Computed values

Calculations on Sn4SiS6 (Cc) with r²SCAN+rVV10 yield a formation energy from the elements of -0.48 eV atom⁻¹. With r²SCAN+rVV10, we obtain for Zr4Al2S (C2/m) a formation energy from the elements of -0.84 eV atom⁻¹.